DFT results

monoclinic Na<sub>4</sub>H<sub>2</sub>O<sub>2</sub>BrCl (Pm, no. 6)
functional: SCAN0
remark: doubtful: it includes the strain energy of another functional's geometry
mixing energy relative to Na<sub>2</sub>HOCl and Na<sub>2</sub>HOBr in the P21/m structure: 3.559 meV/atom